Computed values

F interstitial in a TiN(001)/monoclinic HfO2(010)/TiN(001) stack containing 7.5 additional O per nm² (0.6 Å from the electrode's outer plane at interface 1, 9.4×10¹³ per cm²) was studied in r²SCAN (remark: one site in one model; includes a wider rearrangement of the stack; only its sign was checked against measurements), where its ΔΦB,n (> 0 when the effective work function increases) equals 0.16 eV.